First-principles data

harmonic transition-state theory on RPBE//rev-vdW-DF2 gives the surface reaction Al(CH3)2Cl(ads) + RuF5(ads) → Al(CH3)2ClF(ads) + RuF4(ads) on Al-terminated RuAl(100) a log10 of the site-normalized forward rate constant in s⁻¹ at unit coverages, 200 °C of 7.8, a log10 of the site-normalized forward rate constant in s⁻¹ at unit coverages, 300 °C of 8.8, a log10 of the site-normalized forward rate constant in s⁻¹ at unit coverages, 400 °C of 9.5 and a log10 of the site-normalized backward rate constant in s⁻¹ at unit coverages, 300 °C of -12.1.
r2SCAN gives a Zn atom (bonded to 4 O; 3.07 Å from the defect) at an O vacancy (charge +2; the missing O was bonded to 4 Zn; nearest metals Zn at 1.9 Å, Zn at 2.3 Å, Zn at 2.3 Å, Zn at 2.6 Å and Zn at 3.1 Å) in amorphous indium-zinc oxide (1:5 In:Zn) (remark: such values missed their lab check; a learned potential made the glass) a C_Q (e²qQ/h) of ⁶⁷Zn of 20.9 MHz and a η (EFG) of 0.76.
r²SCAN-D4/SMD//B3LYP-D4 gives In–Sb hydrolysis (cluster: In(OH)2(H2O)-SbH2, model for: InSb, reagent and solvent: water) (3 extra explicit H2O, pure water, hydrolysis reaction) (remark: this method missed its lab check; the change with temperature is unreliable; the metal has fewer neighbors than in many solids, so may react far more easily than its film; the metal may hold too few waters; ωB97M-V's barriers on metals are below measured ones) a lg(k/s⁻¹) per bond from Eyring theory in pure H2O at 80 °C of -5.4 and a lg(k/s⁻¹) per bond from Eyring theory in pure H2O at 160 °C of -3.1.
ωB97M-V//ωB97X-D3(BJ) gives gaseous P(NMe2) (name: (dimethylamido)phosphorus) (remark: not checked against measurements) a vertical ionization energy of 6.95 eV, an adiabatic ionisation potential (AIP) of 6.88 eV, an EA (vertical) of 0.39 eV, an adiabatic electron affinity EA_ad of 0.57 eV and a vertical detachment energy of the anion of 0.80 eV.